DFT results

| formula | system | method | remark | result |
|---|---|---|---|---|
| Si(100)-2×1 fully terminated by H–Si–Si–H dimers | reaction Si-H* + SiH(NMe2)3 → Si-NMe2* + SiH2(NMe2)2 (ligand's swap with surface hydrogen), 1.18 nm² supercell | HSE06-D3(BJ)//r2SCAN+rVV10 | its k-points omit Γ, so the gap may be too wide | calculated gap between the highest occupied and lowest unoccupied levels of the unreacted thin slab (surface states included) 2.12 eV; highest occupied orbital energy E_HOMO of the unreacted slab (vacuum level at zero) -5.50 eV; slab ε_LUMO referenced to the vacuum level (before reaction) -3.38 eV; calculated thin-slab band gap including surface states after the reaction and removal of any gaseous product 2.05 eV; vacuum-referenced highest occupied level of the reacted slab once any volatile product has desorbed -5.17 eV; vacuum-referenced LUMO level of the slab after the step and desorption of any gaseous product -3.12 eV |
| Ge(100)-(2×1), with one H on each dimer atom | etch step (*Ge)2(*GeH)Ge• + PF5(g) → (*Ge)2(*GeH)GeF + PF4(g) (the dangling bond taking F from PF5), 1.28 nm² cell | HSE06-D3(BJ)//r2SCAN+rVV10 | a state is metallic, and so sensitive to the k-mesh; its electronic state is in doubt; its k-points omit Γ, so the gap may be too wide; other bonds change too | calculated thin-slab band gap including surface states at the transition state 0.00 eV |
| (0001)-oriented beta-Si3N4 with surface concentrations of 6.0 NH2/nm2 and 6.0 NH/nm2 | reaction N-SiHCl2* + NH2 → N-SiCl2* + NH3 (hydrogen abstraction by a radical; following N-H* + SiHCl3 → N-SiHCl2* + HCl; the grafted Si is bonded to one NH of the surface), 1.50 nm² supercell | HSE06-D3(BJ)//r2SCAN+rVV10 | - | calculated gap between the highest occupied and lowest unoccupied levels of the unreacted thin slab (surface states included) 4.51 eV; highest occupied orbital energy E_HOMO of the unreacted slab (vacuum level at zero) -5.45 eV; slab ε_LUMO referenced to the vacuum level (before reaction) -0.94 eV; calculated band gap of the thin slab at the transition state (surface states included) 1.97 eV; calculated thin-slab band gap including surface states after the reaction and removal of any gaseous product 2.57 eV; vacuum-referenced highest occupied level of the reacted slab once any volatile product has desorbed -5.52 eV |